{"compound": "cubic Cu₃AsS₄", "space_group": "#215", "method": "r²SCAN", "transmittance of daylight through a film 200 nm thick [%]": 0.0}